DFT results

Interstitial B in MgAl2O4 spinel (space group Fd-3m) (with the pure elements as reservoirs) was studied in HSE (remark: a lower state may be missing; not checked against measurements), where its ΔHf (EF = E_VBM + Eg/2) equals 3.73 eV, its equilibrium charge state for a mid-gap Fermi level equals 3 e, its E_form at the VBM (q = +3) equals -7.05 eV, its E_form at the VBM (q = +1) equals 1.99 eV, its E_form at the VBM (q = 0) equals 7.26 eV and its E_form at the VBM (q = -1) equals 13.09 eV.

Hf on Ga's site in beta-Ga2O3 (space group C2/m) (on the 4i site with 6 O neighbours at a mean 2.00 Å, with the pure elements as reservoirs) was studied in rev-vdW-DF2 with HSE06 band edges (remark: not checked against measurements), where its ΔHf (EF = E_VBM + Eg/2) equals -4.78 eV and its equilibrium charge state for a mid-gap Fermi level equals 1 e.

A Be substitutional (Be_C) in cubic diamond (C) (Δμi = 0 for all elements, relative to the elemental phases) was studied in r2SCAN with HSE06 band edges (remark: an unsure finite-size correction; not checked against measurements), where its ΔHf (EF = E_VBM + Eg/2) equals 3.69 eV and its equilibrium charge state for a mid-gap Fermi level equals -2 e.

Within HSE, an interstitial W atom (W_i) in hawleyite (CdS) (Δμi = 0 for all elements, relative to the elemental phases) (remark: a lower state may be missing; a hybrid suits this metal reservoir poorly; not checked against measurements) is found to have a ΔHf (EF = E_VBM + Eg/2) of 4.17 eV, an equilibrium charge state for a mid-gap Fermi level of 2 e, an E_form at the VBM (q = +4) of 0.14 eV, an E_form at the VBM (q = +2) of 2.06 eV and an E_form at the VBM (q = +1) of 3.73 eV.

Interstitial Ru in rhombohedral YOF (space group R-3m) (with the pure elements as reservoirs) was studied in rev-vdW-DF2 with HSE06 band edges (remark: a lower state may be missing; not checked against measurements), where its ΔHf (EF = E_VBM + Eg/2) equals 5.11 eV and its equilibrium charge state for a mid-gap Fermi level equals 2 e.

Within rev-vdW-DF2 with HSE06 band edges, Al on the Zr site (Al_Zr) in monoclinic ZrO2 (space group P2_1/c, No. 14) (Δμi = 0 for all elements, relative to the elemental phases) (remark: not checked against measurements) is found to have a ΔHf (EF = E_VBM + Eg/2) of 3.33 eV and an equilibrium charge state for a mid-gap Fermi level of -1 e.

Within rev-vdW-DF2 with HSE06 band edges, interstitial Ar in monoclinic HfO2 (space group P21/c) (with the pure elements as reservoirs) (remark: a lower state may be missing; not checked against measurements) is found to have a ΔHf (EF = E_VBM + Eg/2) of 6.37 eV and an equilibrium charge state for a mid-gap Fermi level of 0.00 e.

Sn on the Al site (Sn_Al) in YAG (Y3Al5O12) (space group Ia-3d, No. 230) (site 16a, first shell 6 × O at 1.92 Å on average, μi = μi(elemental)) was studied in HSE (remark: not checked against measurements), where its ΔHf (EF = E_VBM + Eg/2) equals 4.11 eV, its equilibrium charge state for a mid-gap Fermi level equals 1 e, its E_form at the VBM (q = +1) equals 0.96 eV and its E_form at the VBM (q = -1) equals 11.84 eV.

Within r2SCAN with HSE06 band edges, Rh on the Ga site (Rh_Ga) in GaN (Δμi = 0 for all elements, relative to the elemental phases) (remark: not checked against measurements) is found to have a ΔHf (EF = E_VBM + Eg/2) of 4.82 eV and an equilibrium charge state for a mid-gap Fermi level of 1 e.

Within rev-vdW-DF2 with HSE06 band edges, As on the Li site (As_Li) in ferroelectric LiTaO3 (space group R3c, No. 161) (Δμi = 0 for all elements, relative to the elemental phases) (remark: not checked against measurements) is found to have a ΔHf (EF = E_VBM + Eg/2) of 3.03 eV and an equilibrium charge state for a mid-gap Fermi level of 2 e.

An interstitial Mg atom (Mg_i) in Ta3N5 (space group Cmcm, No. 63) (Δμi = 0 for all elements, relative to the elemental phases) was studied in rev-vdW-DF2 with HSE06 band edges (remark: a lower state may be missing; not checked against measurements), where its ΔHf (EF = E_VBM + Eg/2) equals -2.36 eV and its equilibrium charge state for a mid-gap Fermi level equals 2 e.

As on the O site (As_O) in ordered Hf0.5Zr0.5O2 (space group P-1, No. 2) (at the 2i position of the ordered alloy, a site surrounded by 1 Hf, 2 Zr and 1 O atoms at 2.20 Å on average, with chemical potentials set to their elemental values) was studied in rev-vdW-DF2 with HSE06 band edges (remark: not checked against measurements), where its ΔHf (EF = E_VBM + Eg/2) equals 7.92 eV and its equilibrium charge state for a mid-gap Fermi level equals 1 e.

Within r2SCAN with HSE06 band edges, an interstitial Cu atom (Cu_i) in cubic Y2O3 (Δμi = 0 for all elements, relative to the elemental phases) (remark: a lower state may be missing; not checked against measurements) is found to have a ΔHf (EF = E_VBM + Eg/2) of 2.26 eV and an equilibrium charge state for a mid-gap Fermi level of 1 e.

B on the In site (B_In) in ordered In0.75Al0.25As (space group P-43m, No. 215) (ordered alloy, chemical potentials referenced to the elemental phases) was studied in HSE (remark: not checked against measurements), where its ΔHf (EF = E_VBM + Eg/2) equals 1.93 eV, its equilibrium charge state for a mid-gap Fermi level equals 0.00 e and its E_form at the VBM (q = 0) equals 1.93 eV.

Within rev-vdW-DF2 with HSE06 band edges, Sc on the Zr site (Sc_Zr) in ZrSiO4 (space group I4_1/amd, No. 141) (Δμi = 0 for all elements, relative to the elemental phases) (remark: not checked against measurements) is found to have a ΔHf (EF = E_VBM + Eg/2) of 0.74 eV and an equilibrium charge state for a mid-gap Fermi level of -1 e.

Within rev-vdW-DF2 with HSE06 band edges, an interstitial Na atom (Na_i) in trigonal Te (Δμi = 0 for all elements, relative to the elemental phases) (remark: an unsure finite-size correction; a lower state may be missing; not checked against measurements) is found to have a ΔHf (EF = E_VBM + Eg/2) of -0.52 eV and an equilibrium charge state for a mid-gap Fermi level of 1 e.

Er on Sn's site in α-SnO (space group P4/nmm) (with the pure elements as reservoirs) was studied in HSE (remark: an unsure finite-size correction; the guest's 4f shell is frozen; not checked against measurements), where its ΔHf (EF = E_VBM + Eg/2) equals -3.81 eV, its equilibrium charge state for a mid-gap Fermi level equals 1 e and its E_form at the VBM (q = +1) equals -3.98 eV.

Within r2SCAN+rVV10 with HSE06 band edges, Ta on the In site (Ta_In) in InP (Δμi = 0 for all elements, relative to the elemental phases) (remark: not checked against measurements) is found to have a ΔHf (EF = E_VBM + Eg/2) of 1.28 eV and an equilibrium charge state for a mid-gap Fermi level of 1 e.

Within r2SCAN with HSE06 band edges, Si on As's site in zinc-blende GaAs (space group F-43m) (with the pure elements as reservoirs) (remark: not checked against measurements) is found to have a ΔHf (EF = E_VBM + Eg/2) of 1.18 eV and an equilibrium charge state for a mid-gap Fermi level of -1 e.

Within rev-vdW-DF2 with HSE06 band edges, Gd on Nb's site in B-Nb2O5 (space group C2/c) (with the pure elements as reservoirs) (remark: the guest's 4f shell is frozen; not checked against measurements) is found to have a ΔHf (EF = E_VBM + Eg/2) of 1.33 eV and an equilibrium charge state for a mid-gap Fermi level of -2 e.

Na on the Ga site (Na_Ga) in CuAu-I Ga0.5Al0.5As (ordered alloy, chemical potentials referenced to the elemental phases) was studied in rev-vdW-DF2 with HSE06 band edges (remark: not checked against measurements), where its ΔHf (EF = E_VBM + Eg/2) equals 1.93 eV and its equilibrium charge state for a mid-gap Fermi level equals -2 e.

Within r2SCAN with HSE06 band edges, Y on the Nb site (Y_Nb) in trigonal LiNbO3 (optimal growth conditions for doping, Y at -8.67 eV and Nb at -7.72 eV on a chemical-potential scale where the pure elements are 0) (remark: not checked against measurements) is found to have a ΔHf (EF = E_VBM + Eg/2) of 2.06 eV.

Within r2SCAN with HSE06 band edges, an interstitial H atom (H_i) in hexagonal La2O3 (space group P-3m1, No. 164) (Δμi = 0 for all elements, relative to the elemental phases) (remark: a lower state may be missing; not checked against measurements) is found to have a ΔHf (EF = E_VBM + Eg/2) of 0.17 eV and an equilibrium charge state for a mid-gap Fermi level of 1 e.

An interstitial H atom (H_i) in ordered PbZr0.5Ti0.5O3 (space group R3m, No. 160) (Δμi = 0 for all elements, relative to the elemental phases) was studied in HSE (remark: a lower state may be missing; not checked against measurements), where its ΔHf (EF = E_VBM + Eg/2) equals -0.07 eV, its equilibrium charge state for a mid-gap Fermi level equals 1 e, its E_form at the VBM (q = +1) equals -2.04 eV, its E_form at the VBM (q = 0) equals 1.22 eV and its E_form at the VBM (q = -1) equals 4.51 eV.